compound & space group & theory & result \\
\hline
Dy5Mo2O12 & C2, #5 & r2SCAN+U & bulk over shear modulus 2.43; longitudinal sound speed 5.72 km/s; transverse sound speed 2.95 km/s; mean sound speed 3.30 km/s; Debye temperature 417 K; minimum lattice thermal conductivity 1.2 W/(m K) \\
La3Mg3TlIn2 & P-62m, #189 & r2SCAN meta-GGA & volume 28.7 Å³/atom \\
NiRh4IrGa2 & P4/mmm & r2SCAN meta-GGA & states at Fermi level with spin-orbit coupling 0.58 per eV per atom \\
ZrNiAuIn & F-43m, #216 & r2SCAN meta-GGA & electrons per atom (filled shells, Zr 4d) 3.2; band centre from the Fermi level (filled shells, Zr 4d) -2.65 eV; electrons per atom (filled shells, Ni 3d) 8.9; band centre from the Fermi level (filled shells, Ni 3d) -1.50 eV; electrons per atom (filled shells, Au 5d) 9.5; band centre from the Fermi level (filled shells, Au 5d) -5.60 eV \\
La3Ge5 & Cmcm, #63 & r2SCAN meta-GGA & mean Bader basin volume (La) 23.2 Å³; mean Bader basin volume (Ge) 24.4 Å³ \\
monazite-type praseodymium orthovanadate & - & r2SCAN meta-GGA & elastic constant (C44) 46.5 GPa; elastic constant (C55) 28.6 GPa; elastic constant (C66) 36.7 GPa; elastic constant (C15) 4.7 GPa; elastic constant (C25) -10.3 GPa; elastic constant (C35) -1.4 GPa \\
LaIrZnAl & R3m & r2SCAN meta-GGA & states at the Fermi level 0.48 per eV per atom \\
HfTiAu & P4/nmm, #129 & r2SCAN meta-GGA & sizes of spin moments (with spin-orbit coupling, Ti) 0.33 μB \\
η-Zr4Cu2O & - & r2SCAN meta-GGA & states at the Fermi level per eV per atom of its element (Zr 4d) 0.82; states at the Fermi level per eV per atom of its element (Cu 3d) 0.14; states at the Fermi level per eV per atom of its element (O 2p) 0.042 \\
Co2V3W(PO4)6 & P1, #1 & HSE06 hybrid DFT & sizes of the largest moments within atomic spheres (Co) 2.69 μB; sizes of the largest moments within atomic spheres (V) 1.53 μB; sizes of the largest moments within atomic spheres (W) 0.43 μB \\
Ba4RhI4 & C2/m & r2SCAN+rVV10 & nearest neighbours (Ba–Rh) 2.93 Å; nearest neighbours (Ba–I) 3.48 Å \\
PuMg2H7 & P41212, #92 & r2SCAN meta-GGA & net moment 0.50 μB/atom \\